When Sn3O4 (phase not stated) is measured, the band gap is 2.9 eV (approximate value). Sn3O4 [P42/mbc] was studied in DFT-HSE06, where its theoretical VBM–CBM gap equals 2.3 eV.

Within PBE0@PBE, In5P4As [Imm2] is found to have a theoretical VBM–CBM gap of 1.4 eV.

Within DFT-r2SCAN, monoclinic Mg₃Hg₂S₂Te₃ [#8] is found to have an electron band mass of 0.18 m_e.

Bi substituting for Pb in Ca2Au2Pb [P4/mbm] (1 in 6) was studied in rSCAN, where its N(E) within ~0.4 eV of EF equals 0.401 states/eV per atom.

Within DFT-PBE, a neutral oxygen vacancy in rhombohedral yttria [#167] (30-atom supercell) is found to have a mean outward NN displacement Δr around the defect of 0.056 angstrom and a largest displacement of a host atom of 0.093 angstrom.

tetragonal silver aluminum gallium telluride (Ag₂AlGaTe₄) [#82] was studied in PET-OMAD-S (machine-learned potential), where its B0 equals 47 GPa.

Indium incorporated on the tin sublattice in cubic tin lead selenide (Sn₃PbSe₄) [#221] (substitution level 1/12) was studied in r²SCAN+rVV10, where its theoretical E_gap (HOMO-LUMO) equals 0.000 eV.

tetragonal Li-Ca-Mg compound LiCaMg₂(110) [#123] (film thickness 10.2 Å) was studied in DFT-PBE, where its WF equals 3.1 eV.